DFT results

With DFT-LDA, we obtain for CdHgZn4S2Te4 (C222) (remark: doubtful: it includes the strain energy of another functional's geometry) a CdZn2STe2–HgZn2STe2 mixing energy (I-4m2 endmembers as reference) of -0.081 meV atom⁻¹.